According to harmonic transition-state theory on rev-vdW-DF2, the reaction Ru(PhEt)(chd)* → Ru(cyclo[C(CHCH3)CHCHCHCHCH])(chd)* + H* on Ru(0001) precovered with 0.6 PhEt per nm² (1.59 nm² cell, PhEt: ethylbenzene, chd: 1,3-cyclohexadiene) (remark: this method missed its lab check on clean surfaces' barriers; any barrier to entering the layer is left out; may be too fast, as any rise to the separated fragments isn't counted) has a base-10 logarithm of the reaction probability per incident gas molecule at 300 °C, if not blocked by the layer of 0.0.
At the harmonic transition-state theory on r2SCAN+rVV10//rev-vdW-DF2 level, the reaction Rh(cod)(Cp)* → Rh(cyclo[CCHCHCHCH])(cod)* + H* on Rh(111) precovered with 5.1 H per nm² (1.57 nm² cell, cod: 1,5-cyclooctadiene) (remark: the same calculation in rev-vdW-DF2 missed its lab check on clean surfaces' barriers; the barrier may be too high, as the path starts above the reactants' lowest state; any barrier to entering the layer is left out; the slab's lower magnetic state isn't used; may be too fast, as any rise to the separated fragments isn't counted) shows a base-10 logarithm of the reaction probability per incident gas molecule at 300 °C, if not blocked by the layer of 0.0.
According to harmonic transition-state theory on r2SCAN+rVV10//rev-vdW-DF2, the surface reaction HCOOH_ads → HCOO_ads + H_ads on Mo(110) with 5.3 × 10¹⁴ cm⁻² of preadsorbed Br (lateral cell area: 1.12 nm²) (remark: the same calculation in rev-vdW-DF2 missed its lab check on clean surfaces' barriers; the layer rearranges into a higher form than its reference, and a lower one may exist; any barrier to entering the layer is left out) has a base-10 logarithm of the reaction probability per incident gas molecule at 300 °C, if not blocked by the layer of 0.0.
At the harmonic transition-state theory on RPBE//rev-vdW-DF2 level, H2O(a) → OH(a) + H(a) on Si-terminated t-MoSi2(112) predosed to a coverage of 7.3 O atoms/nm² (lateral cell area: 1.24 nm²) (remark: the layer has a lower arrangement that the search missed; the barrier may be too high, as the path starts above the reactants' lowest state; the surface itself rearranges; counts from the reactant's rearranged layer; the top may be too high, as its layer is in a higher form than the reactant's; may include a further rebuilding of the surface; any barrier to entering the layer is left out) shows a base-10 logarithm of the reaction probability per incident gas molecule at 300 °C, if not blocked by the layer of -6.8.
At the harmonic transition-state theory on optB88-vdW//rev-vdW-DF2 level, the reaction Cu(acac)2* → Cu(acac)* + acac* on Al-terminated θ-CuAl2(001) precovered with 5.5 CH3 per nm² (1.83 nm² cell, acac: acetylacetonate) (remark: the same calculation in rev-vdW-DF2 missed its lab check on clean surfaces' barriers; the saddle has no imaginary mode on a rigid slab; the surface itself rearranges; the layer rearranges into a higher form than its reference, and a lower one may exist; may be too fast, as any rise to the separated fragments isn't counted) shows a base-10 logarithm of the reaction probability per incident gas molecule at 300 °C, if not blocked by the layer of 0.0.